Simulation summary

GGA-PBEsol gives a neutral vacancy on the Se sublattice (site 2 of 2) in orthorhombic ordered ZnS0.625Se0.375 [Pmm2] (32-atom cell, from the pure elements) an energy of formation of 3.31 eV.